Simulation summary

LaHg₂ in P6/mmm, neutral La vacancy defect, (0001)-oriented, in-plane biaxial strain of -1%, supercell size 36 atoms by r2SCAN+D4 → density of states within about 0.4 eV of the Fermi energy 0.654 states/eV per atom
Rh₂CdPbGe₂ in Cm by DFT (PBE) → density of states within about 0.4 eV of the Fermi energy 0.517 states/eV per atom
VMo₃N₄ in P6₃/mmc by RPBE → density of states within about 0.4 eV of the Fermi energy 0.486 states/eV per atom
Nb₂CN in Imma, neutral C vacancy defect (site 2 of 2), 32-atom supercell by SCAN → density of states within about 0.4 eV of the Fermi energy 0.337 states/eV per atom
CoNiAl₂ in P2/m, Zn incorporated on the Ni sublattice, sublattice concentration 1/8 by DFT (PBEsol) → density of states within about 0.4 eV of the Fermi energy 0.724 states/eV per atom, spin polarization ratio near the Fermi energy -22.65 %, net spin magnetic moment per cell 4.125 μB, largest single-site spin moment (m_max) 0.484 μB
AuBiTe₄ in P2/m, neutral Au vacancy defect, 24-atom supercell by DFT (PBEsol) → density of states within about 0.4 eV of the Fermi energy 0.371 states/eV per atom
NbSSe, P incorporated on the Se sublattice in a sheet, 25% P doping by DFT (PBEsol) → density of states within about 0.4 eV of the Fermi energy 0.751 states/eV per atom
ordered W₀.₂₅Mo₀.₇₅Te₂ in Pm by DFT-LDA → density of states within about 0.4 eV of the Fermi energy 0.356 states/eV per atom
Ge₃Si₂C in Cm by DFT (PBE) → density of states within about 0.4 eV of the Fermi energy 0.114 states/eV per atom
SnO, In incorporated on the Sn sublattice in a sheet, 12.5% In doping by DFT (PBEsol) (remark: doubtful) → density of states within about 0.4 eV of the Fermi energy 0.184 states/eV per atom
LaMg₄Si₃ in P4/mmm by DFT (PBEsol) → density of states within about 0.4 eV of the Fermi energy 0.317 states/eV per atom
TiHfCN in R3m by DFT (PBE) → density of states within about 0.4 eV of the Fermi energy 0.279 states/eV per atom
TiNiSi₂ in P4/mmm, Pd incorporated on the Ni sublattice, 25% Pd doping by SCAN → density of states within about 0.4 eV of the Fermi energy 0.444 states/eV per atom
NbMoRu₂ in P4/mmm, vanadium incorporated on the Nb sublattice, sublattice concentration 1/8 by DFT (PBEsol) → density of states within about 0.4 eV of the Fermi energy 1.075 states/eV per atom
Ta₃MoW₂N₆ in P3 by DFT (PBEsol) (remark: doubtful: the average over energy may be far from the value at the Fermi level itself, and can even change the other way) → density of states within about 0.4 eV of the Fermi energy 0.441 states/eV per atom
hcp Cs, substitutional Rb impurity, sublattice concentration 1/36 by DFT (PBE) → density of states within about 0.4 eV of the Fermi energy 1.216 states/eV per atom
ordered Si₂.₅Ge₀.₅C₂ in Imm2, B incorporated on the C sublattice (site 1 of 2), 25% B doping by GFN1-xTB (tight binding) → density of states within about 0.4 eV of the Fermi energy 0.160 states/eV per atom
Fe₉Co₇ in Pm-3m, Ru incorporated on the Fe sublattice (next to 8 Fe), 5.56% Ru doping by DFT (PBE) → density of states within about 0.4 eV of the Fermi energy 0.802 states/eV per atom, spin polarization ratio near the Fermi energy -44.28 %, net spin magnetic moment per cell 69.86 μB, largest single-site spin moment (m_max) 2.652 μB
rock-salt InSe in Fm-3m by SCAN → density of states within about 0.4 eV of the Fermi energy 0.451 states/eV per atom
CaRu₂Ge₂ in I4/mmm, neutral Ge vacancy defect, 25-atom supercell by optB86b-vdW → density of states within about 0.4 eV of the Fermi energy 0.676 states/eV per atom
Ta₃WN₄ in P-6m2, Bi incorporated on the Ta sublattice (site 2 of 2), sublattice concentration 1/12 by DFT (PBEsol) → density of states within about 0.4 eV of the Fermi energy 0.259 states/eV per atom
LaAlRu in Imma, biaxially strained by +2.25% in the ordered crystal's own (001) plane by revPBE → density of states within about 0.4 eV of the Fermi energy 0.697 states/eV per atom
Li₂NaHg in Fm-3m by DFT (PBEsol) → density of states within about 0.4 eV of the Fermi energy 0.451 states/eV per atom
Pt3Hg in Pm-3m by DFT (PBEsol) → density of states within about 0.4 eV of the Fermi energy 0.870 states/eV per atom
WTi₃C₄ in R-3m, Zr incorporated on the Ti sublattice (site 2 of 2), sublattice concentration 1/12 by DFT (PBE) → density of states within about 0.4 eV of the Fermi energy 0.287 states/eV per atom
NbW2MoSe8 in P3m1, In substituting for W (site 2 of 2), 1 in 8 by PBE+D3(BJ) → density of states within about 0.4 eV of the Fermi energy 0.368 states/eV per atom
InPbTe2 in R-3m by r2SCAN meta-GGA (remark: doubtful) → density of states within about 0.4 eV of the Fermi energy 0.420 states/eV per atom
Hf₄S₂Se₃Te₃ in P3m1 by PBE+D3(BJ) → density of states within about 0.4 eV of the Fermi energy 0.216 states/eV per atom
PtAuZn₂Ge₂ in R3m, Al incorporated on the Ge sublattice (next to 1 Au, 3 Pt and 6 Zn), sublattice concentration 1/8 by DFT (PBE) → density of states within about 0.4 eV of the Fermi energy 0.379 states/eV per atom
TaSnS₂Se₂ in P3m1, Cl incorporated on the Se sublattice (next to 3 Ta), 5.56% Cl doping by PBE+D3(BJ) → density of states within about 0.4 eV of the Fermi energy 0.233 states/eV per atom
Nb5Sb4 in I4/m, neutral H interstitial, 27-atom cell by DFT (PBE) → density of states within about 0.4 eV of the Fermi energy 0.455 states/eV per atom
HfTi₅N₆ in P2/m by DFT (PBEsol) → density of states within about 0.4 eV of the Fermi energy 0.392 states/eV per atom